DFT results

tetragonal YMg$_3$Ca$_2$ (P4/mmm), (1 1 0) surface plane, 8.1 Å thick film | HSE06 (remark: doubtful: it includes the strain energy of another functional's geometry) | surface energy: 0.7 J/m²
orthorhombic Zr$_2$ScMg (Pmm2), (1 1 0) surface plane, 5.1 Å thick film | PBEsol | work function: 3.7 eV